strontium hydride fluoride (SrHF) [F-43m], (001) plane strained biaxially by +1.5%, remaining dimensions unchanged | PET-OMAD-S+D3(BJ) (machine-learned potential) | strain energy per atom: 2.739 meV atom⁻¹ | average of the two in-plane principal stresses (tension taken as positive): 1.812 GPa
Ti2Se3S, ultrathin sheet, under an in-plane biaxial strain of +3% | PBE+rVV10L | E_vac − E_VBM: 6.34 eV
In2GeSiO7 [Cm], -1.5% isotropic strain within the (100) plane | HSE06@PBE | calculated smallest direct gap: 4.057 eV
HgZnS2 [P3m1], at 2 GPa | Stillinger-Weber (force field) (remark: without LO-TO splitting) | highest optical phonon frequency at Γ: 462 cm-1
CaNi7Cd2In4 [Ibam] | GGA-PBE | unit cell dimension a: 8.042 angstrom | unit-cell edge length b: 9.374 angstrom | c-axis lattice parameter: 12.47 angstrom
Ga2AlPAs2 [I-4m2], -1.2% biaxial strain in the (100) plane | GGA-PBEsol | c-axis lattice parameter: 16.56 angstrom | density ρ: 4.470 g/cm^3 | average distance from each atom to its closest neighbor: 2.394 angstrom | distance from arsenic to the closest atom in its first coordination shell: 2.423 angstrom | longest As–X distance (X = first-shell neighbor): 2.436 angstrom | ε_⊥ (normal to the (100) plane): 0.731 %
Ga4Al2N5P [P3m1] | PET-OMAD-S (machine-learned potential) | min. optical phonon freq. at Γ (imag. as negative): 62.98 cm-1
PdNi3Ge2Si2 [Pm] | GGA-PBE | DOS within ~0.2 eV of E_F: 0.303 states/eV per atom
B1 cesium iodide | LAK | CBM effective mass: 0.35 m_0 [experimental value: CsI (CsCl type, Pm-3m): electron mass = 0.42 m_e (band mass, not polaron mass)]
Re2TeMoO12 [P4mm] | PBE+U (remark: doubtful) | DOS within ~0.4 eV of E_F: 0.128 states/eV per atom
ScPb2BiO6 (scandium lead bismuth oxide) [Fm-3m] | GGA-PBE | density ρ: 8.705 g/cm^3 | average distance from each atom to its closest neighbor: 2.258 angstrom | unit cell dimension a: 8.355 angstrom | mean distance d_avg of the 6 nearest atoms from the Bi site: 2.095 angstrom
SnTe [R-3m], on the lattice of GeTe | GGA-PBE (remark: doubtful) | DOS within ~0.2 eV of E_F: 0.101 states/eV per atom
Dy3CoGaS7 (dysprosium cobalt gallium sulfide) [P63] | GGA-PBE (remark: 4f levels left out) | calculated band gap on the k-point mesh, which may exceed the true gap (0 if below 0.1 eV): 0.00 eV
HfZrSiGeO8 [I-4m2] | PBE+rVV10L | atomic volume: 11.4 Å^3/atom
CoPt2Ni [Pmmm] | MACE-MPA-0 (machine-learned potential) (remark: without LO-TO splitting) | highest optical phonon frequency at Γ: 206 cm-1
WHfS3Te [P3m1], P = 1 GPa | r²SCAN+D3(BJ) | unit cell dimension a: 3.470 angstrom | c-axis lattice parameter: 12.23 angstrom | density ρ: 7.631 g/cm^3 | average distance from each atom to its closest neighbor: 2.522 angstrom | distance from tellurium to the closest atom in its first coordination shell: 2.853 angstrom | longest Te–X distance (X = first-shell neighbor): 2.853 angstrom